Calculated properties

Calculations on Na2SnZrSe4 in P2/m, No. 10 with DFT-PBEsol yield a bulk modulus of 39 GPa.
Calculations on NiAlCu2 in I-4m2, No. 119 with EAM (force field) yield a bulk modulus of 75 GPa.
With rVV10, we obtain for Sn3Se4Te2 in C2/m, No. 12 a bulk modulus of 26 GPa.
With SevenNet-0 (machine-learned potential), we obtain for ErAu5 in F-43m, No. 216 a bulk modulus of 114 GPa.
Calculations on Ta5As2P3 in P-6m2 with DFT-PBEsol yield a bulk modulus of 204 GPa.
Calculations on FrAlO2 in Fd-3m, No. 227 with DFT-PBEsol yield a bulk modulus of 98 GPa.
Calculations on Sr2AgZn in Amm2, No. 38 with rev-vdW-DF2 yield a bulk modulus of 28 GPa.
With DFT-PBEsol, we obtain for W2RuN in P-6m2 a bulk modulus of 359 GPa.